Calculated properties

r²SCAN run on Al₃Mn intermetallic in Pm3̄m (remark: doubtful) finished: B0 = 82 GPa
SevenNet-0 (machine-learned potential) run on Ta3Hf2ZrSb2 in Pm finished: B0 = 145 GPa
rigid-ion Morse (force field) run on magnesium cobalt oxide MgCoO₂ in R3̄m finished: B0 = 164 GPa
SevenNet-0 (machine-learned potential) run on CaPbTi2O6 in Pmm2 finished: B0 = 66 GPa
PET-OMat-S (machine-learned potential) run on potassium zirconium molybdenum oxide K₂ZrMoO₆ in P4/mmm finished: B0 = 140 GPa
PET-OMat-S (machine-learned potential) run on Fe₃CoPt₄Ni₄ intermetallic in Pmm2 finished: B0 = 114 GPa
GGA-PBEsol run on Li₂AgAl intermetallic in F4̄3m, on the lattice of Li2AgIn finished: B0 = 31 GPa
PET-OMat-S (machine-learned potential) run on Fe₂Pt₂PdNi₃ intermetallic in Pmm2 finished: B0 = 114 GPa